Formula; Case; Method; Remark; Result
SiH3CH3* dissociating to CH3* + SiH3* on Si/Ti-terminated C54 TiSi2(131) in the a < b < c axis convention; -; r²SCAN+rVV10//rev-vdW-DF2; "the same calculation in rev-vdW-DF2 missed its lab check; a lower path, on which other bonds change too, may exist"; "activation energy (E_a) relative to the adsorbed reactant state 1.16 eV; transition-state energy relative to the gas-phase reactant -0.08 eV"
loss of CH3* from Al(CH3)* to leave Al* on the Pt(111) facet; -; rev-vdW-DF2; "this method missed its lab check; a much lower path may exist"; activation energy (E_a) relative to the adsorbed reactant state 1.13 eV
the reaction AlH3(N(CH3)3)* → AlH2(N(CH3)3)* + H* on Ru(0001) precovered with 11.8 F per nm²; 1.02 nm² cell; rev-vdW-DF2; "this method missed its lab check on clean surfaces' barriers; an adsorbed state may be short-lived; it may split as it lands; the saddle has no imaginary mode on a rigid slab; the saddle is mainly another motion than the bond's breaking"; activation energy (E_a) relative to the adsorbed reactant state 0.00 eV
reaction AlH3(N(CH3)3)* → AlH2(N(CH3)3)* + H* on Ir(111) precovered with 1.9 hfac per nm²; 1.61 nm² cell, hfac: hexafluoroacetylacetonate; RPBE//rev-vdW-DF2; it may split as it lands; activation energy (E_a) relative to the adsorbed reactant state 0.15 eV
the reaction CH2CCH* → CH2CC* + H* on Al/Cu-terminated η2-CuAl(001) (axes b < c < a); -; rev-vdW-DF2; this method missed its lab check; activation energy (E_a) relative to the adsorbed reactant state 1.27 eV
elementary step Al(C2H5)3I* → Al(C2H5)3* + I* on D0₂₃-type ZrAl3(110) with Al termination; -; rev-vdW-DF2; "this method missed its lab check; only an estimate, as no saddle converged"; activation energy (E_a) relative to the adsorbed reactant state 0.69 eV
fragmentation of surface-bound AlCp(N(CH3)2)2 into Al(N(CH3)2)2 and cyclopentadienyl adsorbates on the aluminum/iridium-terminated (110) facet of IrAl; -; optB88-vdW//rev-vdW-DF2; "the same calculation in rev-vdW-DF2 missed its lab check; an adsorbate's ring lies on the surface, and has nearly left its metal; the barrier may be too low, as DFT didn't follow the whole path"; activation energy (E_a) relative to the adsorbed reactant state 0.44 eV
Ta(CH3)2(NH)Cl2(ads) → Ta(CH3)2Cl2(ads) + NH(ads) on ε-TaN(10-11) (N termination); -; rev-vdW-DF2; "this method missed its lab check; the barrier may be far too high, as the path may not begin at the reactant's lowest pose; only an estimate, as no saddle converged"; activation energy (E_a) relative to the adsorbed reactant state 0.69 eV